Simulation summary

compound	case	functional	remark	activation barrier relative to the adsorbed state [eV]	transition state energy with respect to the separated reactants [eV]	transition-state energy relative to the adsorbed products [eV]	overall barrier height with desorption, max(E$_{j}$ − E$_{i}$) for state j after state i [eV]
α-cristobalite SiO2(101) with 4.9 F per nm²	ligand transfer F* + CF3COOH → CF3COO* + HF, which hands CF3COO to a top Si atom (originally bonded to 3 O and 1 F), 1.63 nm² cell	r²SCAN+rVV10	this method missed its lab check on barriers	1.19	0.66	0.06	1.19